First-principles data

## the aqueous reaction H2O2 + Si(OH)3(SbH2) → H2O + Si(OH)3(OSbH2), undissociated molecules at 1 mol/L in pure water, no explicit solvent
DLPNO-CCSD(T)/CBS//B3LYP-D4 plus ωB97M-V/SMD solvation results
remark: checked against only a few measurements
Gibbs free energy of reaction at 25 °C: -444.3 kJ mol⁻¹

## S(O)$_2$(OH)(OOH) + SiH(OSiH$_3$)$_3$ → H$_2$SO$_4$ + Si(OH)(OSiH$_3$)$_3$ (in water), 1 M in pure H2O, no dissociation, no explicit solvent waters
ωB97M-V/C-PCM//B3LYP-D4 results
remark: checked against only a few measurements
Gibbs free energy of reaction at 25 °C: -462.1 kJ mol⁻¹

## Si(OH)$_2$(CH$_3$)(OSiH$_3$) + NH$_2$OH → CH$_4$ + Si(OH)$_2$(ONH$_2$)(OSiH$_3$) (in water), 1 M in pure H2O, no dissociation, no explicit solvent waters
PBE0-D3(BJ)/SMD//B3LYP-D4 results
remark: checked against only a few measurements
Gibbs free energy of reaction at 25 °C: -78.7 kJ mol⁻¹

## H$_2$O$_2$ + Si(OH)$_3$(SiH$_2$PH$_2$) → H$_2$O + Si(OH)$_3$(OSiH$_2$PH$_2$) (in water), 1 M in pure H2O, no dissociation, no explicit solvent waters
LC-ωPBE-D3(BJ)/SMD//B3LYP-D4 results
remark: checked against only a few measurements
Gibbs free energy of reaction at 25 °C: -539.2 kJ mol⁻¹

## reaction between H$_3$PO$_4$ and Cd(OH)(TeH)(H$_2$O)$_2$ in aqueous solution giving P(O)(OH)$_2$(OCd(OH)(H$_2$O)$_2$) and TeH$_2$, 1 M in pure H2O, no dissociation, no explicit solvent waters
ωB97M-V/SMD//B3LYP-D4 results
remark: checked against only a few measurements
Gibbs free energy of reaction at 25 °C: 21.4 kJ mol⁻¹
electronic reaction energy: 3.7 kJ mol⁻¹

## reaction in water with H$_2$O and SiF$_3$(OHf(OH)$_3$) as reactants and SiF$_3$(OH) and Hf(OH)$_4$ as products, 1 M in pure H2O, no dissociation, no explicit solvent waters
ωB97M-V/C-PCM//B3LYP-D4 results
remark: checked against only a few measurements
Gibbs free energy of reaction at 25 °C: 24.9 kJ mol⁻¹

## reaction in water with HF and B(NH$_2$)$_2$(NHB(NH$_2$)$_2$) as reactants and BF(NH$_2$)$_2$ and B(NH$_2$)$_3$ as products, 1 M in pure H2O, no dissociation, no explicit solvent waters
LC-ωPBE-D3(BJ)/SMD//B3LYP-D4 results
remark: checked against only a few measurements; the continuum hydrates HF too weakly
Gibbs free energy of reaction at 25 °C: -69.7 kJ mol⁻¹

## reaction in water with H$_2$O$_2$ and Ga(NH$_2$)$_2$(NH$_3$)(NHGa(NH$_2$)$_2$(NH$_3$)) as reactants and Ga(NH$_2$)$_2$(NH$_3$)(OOH) and Ga(NH$_2$)$_3$(NH$_3$) as products, 1 M in pure H2O, no dissociation, no explicit solvent waters
PBE0-D3(BJ)/SMD//B3LYP-D4 results
remark: checked against only a few measurements
Gibbs free energy of reaction at 25 °C: -12.7 kJ mol⁻¹

## reaction in water with H$_2$O$_2$ and Mo(O)$_2$(OH)(NHMo(O)$_2$(OH)) as reactants and Mo(O)$_2$(OH)(NH$_2$) and Mo(O)$_2$(OH)(OOH) as products, 1 M in pure H2O, no dissociation, no explicit solvent waters
ωB97M-V/SMD//B3LYP-D4 results
remark: checked against only a few measurements
Gibbs free energy of reaction at 25 °C: -50.3 kJ mol⁻¹
electronic reaction energy: -52.7 kJ mol⁻¹

## reaction in water with HCl and Mo(O)$_2$(OH)(NHMo(O)$_2$(OH)) as reactants and Mo(O)$_2$(OH)(NH$_2$) and Mo(O)$_2$Cl(OH) as products, 1 M in pure H2O, no dissociation, no explicit solvent waters
r2SCAN-D4/SMD//B3LYP-D4 results
remark: checked against only a few measurements
Gibbs free energy of reaction at 25 °C: -83.1 kJ mol⁻¹

## the aqueous reaction SiF3(SiH2SiH3) + H2O2 → SiF3(OSiH2SiH3) + H2O, undissociated molecules at 1 mol/L in pure water, no explicit solvent
ωB97M-V/C-PCM//B3LYP-D4 results
remark: checked against only a few measurements
Gibbs free energy of reaction at 25 °C: -527.4 kJ mol⁻¹

## reaction in water with H$_2$O and Sn(OH)(CH$_3$)$_2$(OSn(OH)$_2$(CH$_3$)) as reactants and Sn(OH)$_2$(CH$_3$)$_2$ and Sn(OH)$_3$(CH$_3$) as products, 1 M in pure H2O, no dissociation, no explicit solvent waters
PBE0-D3(BJ)/SMD//B3LYP-D4 results
remark: checked against only a few measurements
Gibbs free energy of reaction at 25 °C: -5.0 kJ mol⁻¹

## H$_2$O$_2$ + Si(OH)$_2$(OSiH$_3$)$_2$ → H$_2$O + Si(OH)(OOH)(OSiH$_3$)$_2$ (in water), 1 M in pure H2O, no dissociation, no explicit solvent waters
ωB97M-V/C-PCM//B3LYP-D4 results
remark: checked against only a few measurements
Gibbs free energy of reaction at 25 °C: 24.3 kJ mol⁻¹

## NH$_2$OH + GeH(OH)$_2$(GeH$_3$) → GeH(OH)$_2$(ONH$_2$) + GeH$_4$ (in water), 1 M in pure H2O, no dissociation, no explicit solvent waters
DLPNO-CCSD(T)/CBS//B3LYP-D4 plus ωB97M-V/SMD solvation results
remark: checked against only a few measurements
Gibbs free energy of reaction at 25 °C: -8.1 kJ mol⁻¹

## H$_2$O$_2$ + SiF(OH)(GeH$_3$)$_2$ → H$_2$O + SiF(OH)(GeH$_3$)(OGeH$_3$) (in water), 1 M in pure H2O, no dissociation, no explicit solvent waters
ωB97M-V/SMD//B3LYP-D4 results
remark: checked against only a few measurements
Gibbs free energy of reaction at 25 °C: -474.9 kJ mol⁻¹
electronic reaction energy: -488.5 kJ mol⁻¹

## HBr + Al(OH)$_2$(AsH$_2$)(H$_2$O) → AsH$_3$ + AlBr(OH)$_2$(H$_2$O) (in water), 1 M in pure H2O, no dissociation, no explicit solvent waters
LC-ωPBE-D3(BJ)/SMD//B3LYP-D4 results
remark: checked against only a few measurements
Gibbs free energy of reaction at 25 °C: -117.5 kJ mol⁻¹

## SiH$_3$(CH$_3$) + H$_2$O → SiH$_2$(OH)(CH$_3$) + H$_2$ (in water), 1 M in pure H2O, no dissociation, no explicit solvent waters
ωB97M-V/C-PCM//B3LYP-D4 results
remark: checked against only a few measurements
Gibbs free energy of reaction at 25 °C: -73.0 kJ mol⁻¹

## SiHF$_3$ + NH$_2$OH → SiF$_3$(ONH$_2$) + H$_2$ (in water), 1 M in pure H2O, no dissociation, no explicit solvent waters
ωB97M-V/SMD//B3LYP-D4 results
remark: checked against only a few measurements
Gibbs free energy of reaction at 25 °C: -66.9 kJ mol⁻¹
electronic reaction energy: -65.8 kJ mol⁻¹

## HF + SiF$_3$(PH$_2$) → SiF$_4$ + PH$_3$ (in water), 1 M in pure H2O, no dissociation, no explicit solvent waters
ωB97M-V/C-PCM//B3LYP-D4 results
remark: checked against only a few measurements
Gibbs free energy of reaction at 25 °C: -106.4 kJ mol⁻¹

## Br$_2$ + Zn(OH)(SeH)(H$_2$O)$_2$ → ZnBr(OH)(H$_2$O)$_2$ + SeHBr (in water), 1 M in pure H2O, no dissociation, no explicit solvent waters
DLPNO-CCSD(T)/CBS//B3LYP-D4 plus ωB97M-V/SMD solvation results
remark: checked against only a few measurements
Gibbs free energy of reaction at 25 °C: -119.8 kJ mol⁻¹

## S(O)$_2$(OH)(OOH) + SiH(OH)(GeH$_3$)$_2$ → H$_2$SO$_4$ + SiH(OH)(GeH$_3$)(OGeH$_3$) (in water), 1 M in pure H2O, no dissociation, no explicit solvent waters
DLPNO-CCSD(T)/CBS//B3LYP-D4 plus ωB97M-V/SMD solvation results
remark: checked against only a few measurements
Gibbs free energy of reaction at 25 °C: -481.6 kJ mol⁻¹

## H$_2$O$_2$ + SiH$_2$(OH)(GeH$_3$) → H$_2$O + SiH(OH)$_2$(GeH$_3$) (in water), 1 M in pure H2O, no dissociation, no explicit solvent waters
PBE0-D3(BJ)/SMD//B3LYP-D4 results
remark: checked against only a few measurements
Gibbs free energy of reaction at 25 °C: -431.0 kJ mol⁻¹

## solution-phase reaction HF + AlCl2(AsH2)(H2O) → AsH3 + AlFCl2(H2O) (solvent: water), undissociated species, c = 1 mol/L, pure H2O as implicit solvent only
DLPNO-CCSD(T)/CBS//B3LYP-D4 plus ωB97M-V/SMD solvation results
remark: checked against only a few measurements; the continuum hydrates HF too weakly
Gibbs free energy of reaction at 25 °C: -132.5 kJ mol⁻¹

## the aqueous reaction H3PO4 + Sc(OH)2(OScCl2(H2O))(H2O) → ScCl2(OP(O)(OH)2)(H2O) + Sc(OH)3(H2O), undissociated molecules at 1 mol/L in pure water, no explicit solvent
LC-ωPBE-D3(BJ)/SMD//B3LYP-D4 results
remark: checked against only a few measurements
Gibbs free energy of reaction at 25 °C: 8.7 kJ mol⁻¹

## reaction in water with HF and SiF$_3$(Si(GeH$_3$)(SiH$_3$)$_2$) as reactants and SiF$_4$ and SiH(GeH$_3$)(SiH$_3$)$_2$ as products, 1 M in pure H2O, no dissociation, no explicit solvent waters
PBE0-D3(BJ)/SMD//B3LYP-D4 results
remark: checked against only a few measurements; the continuum hydrates HF too weakly
Gibbs free energy of reaction at 25 °C: -97.9 kJ mol⁻¹

## H$_2$O + SiF$_3$(CH$_2$OH) → CH$_3$OH + SiF$_3$(OH) (in water), 1 M in pure H2O, no dissociation, no explicit solvent waters
DLPNO-CCSD(T)/CBS//B3LYP-D4 plus ωB97M-V/SMD solvation results
remark: checked against only a few measurements
Gibbs free energy of reaction at 25 °C: -114.0 kJ mol⁻¹

## NH$_2$OH + SiH$_2$(GeH$_3$)$_2$ → SiH(GeH$_3$)$_2$(ONH$_2$) + H$_2$ (in water), 1 M in pure H2O, no dissociation, no explicit solvent waters
r2SCAN-D4/SMD//B3LYP-D4 results
remark: checked against only a few measurements
Gibbs free energy of reaction at 25 °C: -41.2 kJ mol⁻¹

## the aqueous reaction H3PO4 + Cd(OH)(SH)(H2O)2 → P(O)(OH)2(OCd(OH)(H2O)2) + H2S, undissociated molecules at 1 mol/L in pure water, no explicit solvent
ωB97M-V/C-PCM//B3LYP-D4 results
remark: checked against only a few measurements
Gibbs free energy of reaction at 25 °C: 10.8 kJ mol⁻¹

## HF + SiF$_3$(NHSiF$_3$) → SiF$_4$ + SiF$_3$(NH$_2$) (in water), 1 M in pure H2O, no dissociation, no explicit solvent waters
r2SCAN-D4/SMD//B3LYP-D4 results
remark: checked against only a few measurements; the continuum hydrates HF too weakly
Gibbs free energy of reaction at 25 °C: -68.7 kJ mol⁻¹

## the aqueous reaction HBr + Cd(OH)(SeH)(H2O)2 → CdBr(OH)(H2O)2 + SeH2, undissociated molecules at 1 mol/L in pure water, no explicit solvent
ωB97M-V/C-PCM//B3LYP-D4 results
remark: checked against only a few measurements
Gibbs free energy of reaction at 25 °C: -44.1 kJ mol⁻¹

## aqueous reaction S(O)2(OH)(OOH) + H16Si10 (SMILES [SiH2]1[SiH]2[SiH2][SiH]3[SiH2][SiH]1[SiH2][SiH]([SiH2]2)[SiH2]3) → H2SO4 + H16OSi10 (SMILES O[SiH]1[SiH]2[SiH2][SiH]3[SiH2][SiH]([SiH2]2)[SiH2][SiH]1[SiH2]3), 1 M in pure H2O, no dissociation, no explicit solvent waters
ωB97M-V/C-PCM//B3LYP-D4 results
remark: checked against only a few measurements
Gibbs free energy of reaction at 25 °C: -420.4 kJ mol⁻¹

## aqueous-phase reaction of Sc(OH)$_2$(NHScF(OH)(H$_2$O))(H$_2$O) with HCl to give Sc(OH)$_2$(NH$_2$)(H$_2$O) and ScFCl(OH)(H$_2$O), 1 M in pure H2O, no dissociation, no explicit solvent waters
ωB97M-V/SMD//B3LYP-D4 results
remark: checked against only a few measurements
Gibbs free energy of reaction at 25 °C: -113.4 kJ mol⁻¹
electronic reaction energy: -105.4 kJ mol⁻¹